[DFT (r2SCAN)] YAgGe (space group P-62m): per-atom electron population of the occupied Y(4d) states = 2.1, DOS-weighted average of E − EF over occupied Y 4d states = -2.61 eV, per-atom electron population of the occupied Ag(4d) states = 9.7, DOS-weighted average of E − EF over occupied Ag 4d states = -5.33 eV, per-atom electron population of the occupied Ge(4s) states = 1.4, DOS-weighted average of E − EF over occupied Ge 4s states = -8.90 eV
[r2SCAN shifted to the HSE06 gap] HgZrTeO6 (space group P-31c): refractive index in the long-wavelength limit = 2.06, ion-clamped dielectric constant = 4.24, refractive index at a wavelength of 589 nm = 2.12, birefringence in the long-wavelength limit = 0.094, birefringence at 589 nm = 0.094, Abbe's number = 23
[r2SCAN+rVV10] Y8CTe3S3 (space group R-3m): Y 4d PDOS at EF (states/eV/Y atom) = 0.74, C 2p PDOS at EF (states/eV/C atom) = 0.043, Te 5s PDOS at EF (states/eV/Te atom) = 0.007, Te 5p PDOS at EF (states/eV/Te atom) = 0.070, S 3p PDOS at EF (states/eV/S atom) = 0.057
[r2SCAN+rVV10] SrLaAgTe3 (space group P21/m): K0 = 37 GPa
[DFT (r2SCAN)] MgZn6Ga2 (space group Immm): magnitude of e²qQ/h at the Ga site = 15.9 MHz, highest nuclear quadrupole resonance frequency of gallium = 9.04 MHz
[r2SCAN+rVV10] C14H13NO4S (space group P21): magnitude of e²qQ/h at the S site = 5.53 MHz, highest nuclear quadrupole resonance frequency of sulfur = 2.85 MHz
[DFT (r2SCAN)] La3Co2Zn4 (space group C2/m): magnetization M = 0.00 μB per atom
[DFT (r2SCAN)] Ce4Si2O7Se3 (space group I41/amd): E above hull = 0.0 meV per atom, E_coh per atom = 6.38 eV atom⁻¹, mass density = 5.89 g/cm3